Calculated properties

Calculations on the recoil ejection of Hf from the surface of reconstruction of clean monoclinic HfO<sub>2</sub>(001) in which S was then put in place of O at 8.5 per nm² (kick along the outward normal to the Hf atom, which has 2 Hf-O and 4 Hf-S bonds to the surface and lies 1.38 Å below the highest atom, 1.06 nm² cell at 0 K) with r2SCAN molecular dynamics (remark: not checked against measurements; may be off, as the trajectory didn't conserve energy well) yield an estimated outward translational kinetic energy of emitted HfS<sub>2</sub> far from the surface, given a recoil of 14.1 eV of 0.11 eV.